{"compound": "Ba4LiAg3Hf2S10", "space_group": "No. 1", "method": "mBEEF", "remark": "doubtful: it includes the strain energy of another functional's geometry", "formation energy referenced to the C2/m phases of Ba2Li2HfS5 and Ba2Ag2HfS5 [meV per atom]": -3.602}
{"compound": "Ba4Li3AgHf2S10", "space_group": "No. 1", "method": "PET-OMat-S+D3(BJ) (machine-learned potential)", "remark": "doubtful: the cell and its end members may not have kept one structure", "formation energy referenced to the C2/m phases of Ba2Li2HfS5 and Ba2Ag2HfS5 [meV per atom]": 5.525}